Calculated properties

| Formula | Symmetry | Case | Functional | Remark | Result |
|---|---|---|---|---|---|
| tetragonal MgAgAu2 | No. 139 | - | PBEsol+SOC | - | phonon energy at 50% accumulation of the 77 K electrical resistivity 8.4 meV |
| rhombohedral ordered Mg2Sn0.5Ge0.5 | No. 166 | - | r2SCAN | - | Mg RMS displacement per axis at 0 K 0.061 Å; Sn RMS displacement per axis at 0 K 0.039 Å; Ge RMS displacement per axis at 0 K 0.044 Å |
| triclinic Li6CuB4O10 | No. 2 | evaluated at temperature T = 600 K | r2SCAN | - | κL,a 2.0 W/m·K; κL,b 2.2 W/m·K; κL,c 2.3 W/m·K |
| monoclinic NiMnO2F2 | No. 13 | evaluated at temperature T = 600 K | r2SCAN+U | - | median heat-carrier MFP 16 nm; median group velocity vg of the heat carriers 3.6 km/s; median heat-carrier lifetime 4.0 ps |
| monoclinic cesium neodymium tetraphosphate (CsNdP4O12) | No. 4 | - | r2SCAN | - | static dielectric constant ε0 6 |
| Na3MoO3N | Pmn21 | - | r2SCAN | signs depend on the cell's orientation | electrooptic constant r33 -3.39 pm/V; electrooptic constant r23 -0.84 pm/V; electrooptic constant r42 -0.69 pm/V; electrooptic constant r13 -0.55 pm/V; electrooptic constant r51 -0.49 pm/V |
| Ba3Co(CN)3 | P63/m | holes | r2SCAN+SOC | The undoped crystal's own electrons and holes change the coefficient by 10 μV/K or more up to 10¹⁸ per cm³ at 600 K and up to 10¹⁹ at 900 K, and the second set's often at heavier doping and lower temperature too. Those values hang on the gap, and on giving electrons and holes the same relaxation time. r2SCAN usually makes a gap too narrow. HSE06 gives these bands a gap of 1.18 eV | thermopower S with 1e+18 carriers/cm³ at room temperature 680 μV/K; thermopower S with 1e+19 carriers/cm³ at room temperature 481 μV/K; thermopower S with 1e+20 carriers/cm³ at room temperature 284 μV/K; thermopower S with 1e+21 carriers/cm³ at room temperature 92 μV/K |
| monoclinic calcium dihydrogen diphosphate (CaH2P2O7) | No. 15 | valence-band holes | HSE06+SOC | The holes are so heavy that they may hop rather than move in bands, which the calculation assumes | thermopower S with 1e+18 carriers/cm³ at 900 K 851 μV/K; thermopower S with 1e+19 carriers/cm³ at 900 K 652 μV/K; thermopower S with 1e+20 carriers/cm³ at 900 K 454 μV/K; thermopower S with 1e+21 carriers/cm³ at 900 K 255 μV/K |